An O atom (bonded to 1 In, 1 Ga and 2 Zn; 3.48 Å from the defect) at interstitial H (charge -1; as a hydroxyl; nearest metals Ga at 2.3 Å, Ga at 2.6 Å, In at 2.9 Å, Ga at 2.9 Å and Zn at 3.0 Å) in amorphous InGaZnO4 (cooled at 270 K/ps) was studied in DFT (r2SCAN) (remark: such values missed their lab check; a learned potential made the glass; metals trap two of the electrons, and in HSE06 such forms are almost never as stable as charge +1; includes a lasting rearrangement of the glass), where its quadrupole coupling C_Q of ¹⁷O equals 2.44 MHz and its field-gradient asymmetry η equals 0.79.